Calculated properties

According to DFT-PBEsol, the AuAlSn₂ (112̄0) surface in P3̄m1 (9.0 Å film) has a work function Φ of 4.30 eV. At the DFT-r2SCAN level, the (0001) surface of hexagonal Na3Bi in P63/mmc (11.2 Å film) shows a work function Φ of 3.82 eV.